Computed values

| crystal | symmetry | system | method | remark | result |
|---|---|---|---|---|---|
| aqueous Sn(OH)3-OSn(OH)3 + HF2⁻ reaction (Sn–O cleavage, SnO2 cluster model) | - | plus 6 explicit H2O, etchant conc. 1 M, route beginning with attachment of the incoming group to the metal | PBE0-D3(BJ)/SMD//B3LYP-D4 | this method missed its lab check; the metal has fewer neighbors than in many solids, so may react far more easily than its film; the metal may hold too few waters; ωB97M-V's barriers on metals are below measured ones; forms with a further bridge, which can be much lower, were left out | largest free energy barrier at 25 °C measured from the reactants or any preceding minimum 55.9 kJ/mol; log10 k (Eyring, per bond, k in s⁻¹, 25 °C, 1 M etchant) 3.0 |
| monoclinic hafnium oxide | P2_1/c, monoclinic | C_O-Zr_Hf pair, q = +1, S = 1/2, 3-fold coordinated O site with a mean Hf–O distance of 2.08 Å, approximate C1 symmetry | HSE06 | - | spin population summed over all C atoms 0.71 electrons; spin population summed over all Hf atoms 0.04 electrons; spin population summed over all O atoms 0.22 electrons; spin population summed over all Zr atoms 0.03 electrons |
| gallium phosphide | - | Sn_P center, N↑ − N↓ equivalent to 2 μB at q = +1 and 1 μB at q = 0 | HSE06 | the spin is unsure | configuration-coordinate difference ΔQ between the q = +1 and q = 0 equilibrium geometries 1.99 amu^½ Å; max. atomic displacement, +1/0 0.11 angstrom |
| (0001) surface of β-Si3N4 with 6.0 NH2 nm⁻² and 6.0 NH nm⁻² | - | etch step (*N)2SiF2 + HF(g) + H2O(g) → (*N)SiF3 + *NH + H2O(g) (HF breaking the Si-N back bond, with H2O as the proton's relay; once the site has reacted with 1 HF; the site also has a dative bond to *NH2), surface area of 1.50 nm² per cell | transition-state theory on HSE06-D3(BJ)//r2SCAN+rVV10 | r2SCAN+rVV10 missed its lab check on barriers; a higher saddle may lie on the way; a lower path may exist | log10 of the surface reaction rate constant in s⁻¹ at 25 °C, from the adsorbed state -9.9; log10 of the surface reaction rate constant in s⁻¹ at 250 °C, from the adsorbed state -0.1; log10 of the surface reaction rate constant in s⁻¹ at 600 °C, from the adsorbed state 5.1 |